Computed values

We ran DFT-HSE06 on ZnCdHgAsI3 in Pm (remark: doubtful: it includes the strain energy of another functional's geometry) and found that its energy relative to the composition-weighted average of Cd₂HgAsI₃ and Zn₂HgAsI₃ in their Pm forms is -0.971 meV/atom.